First-principles data

trigonal Al2MoVN4 in P3m1; TM; average volume per atom: 9.0 Å^3/atom